DFT results

We ran PET-OMat-S (machine-learned potential) on Pd substituting for Ge in GeSe2 (I-42d) (1 in 16) and found that its substitution energy is 1.71 eV. We ran DFT (PBEsol) on Co incorporated on the Si sublattice (Co(Si)) in B20 NiSi (P213) (1 in 16) and found that its D(E) averaged from about 0.4 eV below to about 0.4 eV above EF is 0.361 states/eV per atom. When CaAuInGa (C2/m) is calculated with PET-OMat-S (machine-learned potential), the average volume per atom is 22.5 Å^3/atom. We ran BEEF-vdW on a neutral Ni vacancy (V(Ni)) (next to 4 Fe and 8 Ni) in FeNi6Ge (P4/mmm) (32-atom cell) and found that its D(E) averaged from about 0.4 eV below to about 0.4 eV above EF is 0.826 states/eV per atom, its spin polarisation near the Fermi level is -35.41 %, its net spin magnetic moment per cell is 20.72 μ_B and its maximum site-projected spin moment is 2.944 μ_B. When YScCS (R3m) is calculated with MACE-MPA-0 (machine-learned potential), the average volume per atom is 17.1 Å^3/atom. When a sheet of H2Cd2O3 (P-3m1) (2 layers) is calculated with r2SCAN meta-GGA, the EA is 2.61 eV. When a sheet of ordered WSSe0.5Te0.5 (Cm) (2 layers) is calculated with rev-vdW-DF2 (remark: doubtful), the EA is 5.22 eV. When Pb substituting for Bi in Cu2BiO4 (C2/c) (1 in 4) is calculated with r2SCAN meta-GGA, the b-axis length is 9.643 Å. When the neutral Au self-interstitial (Au(i)) in AuSn3 (C2) (32-atom cell) is calculated with HSE06 hybrid DFT, the D(E) averaged from about 0.4 eV below to about 0.4 eV above EF is 0.362 states/eV per atom. When Ba2Ru2AsPF2 (Imma) is calculated with OFR2 (remark: doubtful: it includes the strain energy of another functional's geometry), the enthalpy of formation is -2.01 eV per atom. We ran HSE06 hybrid DFT on a neutral Pt vacancy (V(Pt)) (11-fold site) in Pt5PbSi (P4/mmm) (28-atom cell) and found that its D(E) averaged from about 0.4 eV below to about 0.4 eV above EF is 0.154 states/eV per atom. We ran HSE06 hybrid DFT on NaLiO2 (Cm) and found that its theoretical bandgap is 3.45 eV. When a (11-20) film of Co3Cu (about 7 Å thick ({110} on the underlying cubic axes), with Pt for the outermost Cu) is calculated with WC, the D(E) averaged from about 0.2 eV below to about 0.2 eV above EF is 1.032 states/eV per atom, the spin polarisation near the Fermi level is -71.73 % and the maximum site-projected spin moment is 1.873 μ_B. When a neutral Sn-on-As antisite (site 1 of 2) in Sn2AsTe (P-3m1) (36-atom cell) is calculated with optB88-vdW, the D(E) averaged from about 0.4 eV below to about 0.4 eV above EF is 0.428 states/eV per atom. We ran WC on Ba4Mg4Bi2SbAsH4 (Pm) and found that its enthalpy of formation is -0.81 eV per atom. We ran r2SCAN meta-GGA on TiPt6Zn (P4/mmm) and found that its lattice constant a is 3.921 Å, its c-axis lattice parameter is 7.764 Å, its D_calc is 17.86 g/cm³, its average nearest-neighbour interatomic distance is 2.750 Å and its mean bond length at the Zn site for 12-fold coordination is 2.774 Å.